Formula, Case, Method, Remark, Result
O-vacancy defect in a-In-Ga-Zn-O of metal composition In:Ga:Zn = 3:1:1 (atomic), "averaged over 3 sites, each O site surrounded by 2 In + 1 Ga, Fermi level at the conduction band minimum, referenced to ½O2", DFT-HSE06, "a learned potential made the glass; not checked against measurements; some of its traps are shallow in r2SCAN, and may ionise in a larger cell", E_f (q = 0) 3.31 eV
Ir(CF3C(O)CC(CF3)O)(CO)2/Ir(111), -, RPBE//rev-vdW-DF2, the same calculation in rev-vdW-DF2 missed its lab check, "formation energy referenced to solid Ir and gas-phase CH4, H2O, HF and H2 15.73 eV"
Ni(111) with adsorbed CH3CH(CH3)O, -, RPBE//rev-vdW-DF2, the same calculation in rev-vdW-DF2 missed its lab check, "ΔEf (vs. CH4(g), H2O(g), H2(g)) 2.74 eV"
Rh(cyclo[C(CHCH3)CHCHCHCH])(cod) adsorbed on Rh(111), "cod: 1,5-cyclooctadiene", r²SCAN+rVV10//rev-vdW-DF2, "the same calculation in rev-vdW-DF2 missed its lab check; some starts fell apart, so it may be short-lived; the slab's lower magnetic state isn't used", "formation energy relative to Rh(s), CH4(g) and H2(g) 13.43 eV"
one F atom replacing one O atom in amorphous In-Ga oxide (In:Ga atomic ratio 3:1), "where the host O had bonds of 1.82 Å to Ga and 2.23 and 2.24 Å to In, Fermi level at the bottom of the conduction band, with respect to 1/2 F2 and 1/2 O2", HISS, a learned potential made the glass; not checked against measurements; one site in one model, E_f (q = +1) -0.80 eV; E_f (q = -1) 1.56 eV
surface-bound CHC on aluminum-terminated RuAl(100), -, RPBE//rev-vdW-DF2, the same calculation in rev-vdW-DF2 missed its lab check, "formation energy (reference species: CH4(g), H2(g)) 3.94 eV"
peroxide defect (q = +2) formed by hole self-trapping in amorphous Ga-Zn oxide with Ga:Zn = 2:1, "on atoms within a few Å of an O site of the highest valence state, which started with Zn bonds of 1.86, 1.87 and 1.90 Å, for EC − EF = 0, perfect film taken as zero", DD-PBE0, "a learned potential made the glass; not checked against measurements, and a related check on crystals missed; one site in one model", E_f (q = +2) 5.95 eV
Al(dmap)Cl adsorbed on Al/Ni-terminated NiAl(110), dmap: 1-dimethylamino-2-propoxide, optB88-vdW//rev-vdW-DF2, the same calculation in rev-vdW-DF2 missed its lab check, "formation energy (against Al(s), CH4(g), H2O(g), NH3(g), HCl(g) and H2(g)) -0.40 eV"